Calculated properties

With r²SCAN+rVV10, we obtain for the etch step CCl4(g) → CCl3 (near the surface, with no covalent bond to it) + Cl (on 1 Ga) (CCl4 breaking its C-Cl bond) on (110)-oriented GaP with a clean surface (simulation cell with a 1.25 nm² cross-section parallel to the surface) a Cl-C distance at the transition state (a bond that the reaction breaks) of 2.50 Å and a lower bound on the transition state's imaginary frequency of 196 cm-1.